Calculated properties

* R-3m KErTe2(10-14) on Fd-3m Si(111), fit 4: r2SCAN+rVV10 with HSE06 band edges (remark: 4f levels left out) hole barrier from KErTe2 into Si -0.789 eV, electron barrier from Si into KErTe2 -0.258 eV
* Fe(110)/1L-MoSi2N4: r2SCAN+rVV10 with HSE06 band edges (remark: this method failed a lab check: a barrier's change between two contacts, against spectra) Schottky barrier Φn 0.327 eV, Schottky barrier Φp 2.05 eV